Calculated properties

1. low-density a-InGaZnO4 (ρ = 5.24 g/cm³), O atom (bonded to 2 In and 1 Zn at 1.90 to 2.08 Å), defect-free, melt-quenched sample 8: LAK on r²SCAN geometries (remark: such values missed their lab check; a learned potential made the glass) nuclear quadrupole coupling constant C_Q of ¹⁷O 4.37 MHz